DFT results

* orthorhombic La2Ga3Al2 (space group #63): r2SCAN meta-GGA interband ε2 (3 eV) 16, interband ε2 (5 eV) 7.1
* orthorhombic MgNb5Ru6 (space group #71): r2SCAN meta-GGA interband ε2 (3 eV) 28, interband ε2 (5 eV) 14
* orthorhombic Sr2Cu3Si (space group #25): r2SCAN meta-GGA interband ε2 (0.5 eV) 37, interband ε2 (0.75 eV) 31, interband ε2 (1 eV) 37, interband ε2 (1.25 eV) 23, interband ε2 (1.5 eV) 15, interband ε2 (2 eV) 11
* orthorhombic Mg6AlSn (space group #38): r2SCAN meta-GGA interband ε2 (3 eV) 5.5, interband ε2 (5 eV) 1.0
* tetragonal YPd2O4 (space group #88): r2SCAN meta-GGA interband ε2 (0.5 eV) 4.6, interband ε2 (0.75 eV) 2.9, interband ε2 (1 eV) 3.0, interband ε2 (1.25 eV) 3.1, interband ε2 (1.5 eV) 3.0, interband ε2 (2 eV) 1.2
* orthorhombic Ba2Sr (space group #71): r2SCAN meta-GGA interband ε2 (3 eV) 4.1, interband ε2 (5 eV) 1.7
* tetragonal MgNi7As2 (space group #139): r2SCAN meta-GGA interband ε2 (0.5 eV) 56, interband ε2 (0.75 eV) 52, interband ε2 (1 eV) 48, interband ε2 (1.25 eV) 39, interband ε2 (1.5 eV) 28, interband ε2 (2 eV) 19
* hexagonal CaMgGa (space group #189): r2SCAN meta-GGA interband ε2 (0.5 eV) 37, interband ε2 (0.75 eV) 24, interband ε2 (1 eV) 17, interband ε2 (1.25 eV) 26, interband ε2 (1.5 eV) 32, interband ε2 (2 eV) 20
* tetragonal Sc5ZnAl4 (space group #123): r2SCAN meta-GGA interband ε2 (0.5 eV) 17, interband ε2 (0.75 eV) 12, interband ε2 (1 eV) 16, interband ε2 (1.25 eV) 23, interband ε2 (1.5 eV) 33, interband ε2 (2 eV) 28
* tetragonal Ta5W4Mn (space group #123): r2SCAN meta-GGA interband ε2 (3 eV) 18, interband ε2 (5 eV) 21
* orthorhombic ordered PtIn0.5Al0.5 (space group #47): r2SCAN meta-GGA interband ε2 (3 eV) 10, interband ε2 (5 eV) 7.1
* tetragonal FeNi4 (space group #87): r2SCAN meta-GGA interband ε2 (3 eV) 13, interband ε2 (5 eV) 4.9